Simulation summary

Calculations on Bi2Se2IBr (Pm) (under uniaxial strain of +1.6% in the [001] direction) with MACE-MPA-0+D3(BJ) (machine-learned potential) yield a lowest zone-center optical phonon frequency (negative if imaginary) of 37.67 cm-1.

Experiment gives MnPt3 (Pm-3m) a saturation moment per atom of 1.01 μB (Cu3Au type, 0 K, ordered state). With HLE17, we obtain for Cu3Au-type MnPt3 a magnetic moment per atom of 1.24 μB per atom.

With r2SCAN meta-GGA, we obtain for Pt4Au (I4/m) a density of electronic states g(E) within roughly 0.4 eV on either side of the Fermi level of 1.175 states/eV per atom.

Calculations on NbF2Cl2 (P2/c) (4.5 GPa) with rVV10 (remark: without LO-TO splitting) yield a maximum zone-center phonon frequency (no LO-TO splitting) of 517 cm-1.

Calculations on V3Zn6Al2Ga (C2/m) with SOGGA11 yield a density of electronic states g(E) within roughly 0.4 eV on either side of the Fermi level of 0.466 states/eV per atom.

With DFT (PBEsol), we obtain for BaSr2S3 (Immm) a lowest zone-center optical phonon frequency (negative if imaginary) of -98.67 cm-1.

Calculations on Zr3Hf2AlC2 (P3m1) with SevenNet-0 (machine-learned potential) yield a lowest zone-center optical phonon frequency (negative if imaginary) of 38.10 cm-1.

With DFT (PBEsol), we obtain for MgHg3S2Te2 (Pm) a B0 of 46 GPa.